First-principles data

Al1 B4 Sc1 [Pmmm] by r²SCAN => crystal density 3.467 g/cm^3, mean nearest-neighbor separation 1.975 Å, average nearest-neighbor distance around Sc (CN = 12) 2.462 Å, average nearest-neighbor distance around Al (CN = 12) 2.440 Å